* Cs2MnH5F (I4mm): PBE (remark: doubtful: the cell and its end members may not have kept one structure) formation energy referenced to the Fm-3m phases of Cs2MnF6 and Cs2MnH6 -23.09 meV/atom
* Cs2MnH3F3 (Fmm2): PBEsol (remark: doubtful: the cell and its end members may not have kept one structure) formation energy referenced to the Fm-3m phases of Cs2MnF6 and Cs2MnH6 -27.12 meV/atom